inverse spinel magnesium orthostannate (#74); r2SCAN meta-GGA; electron density-of-states effective mass: 0.33 mₑ; smallest principal value of the conduction-band effective mass tensor: 0.32 mₑ; largest principal value of the conduction-band effective mass tensor: 0.36 mₑ; energy of the next band above the CBM at the same k-point, relative to the CBM: 2.44 eV; hole density-of-states effective mass: 16.23 mₑ; m$_{h}$* along the lightest direction: 1.08 mₑ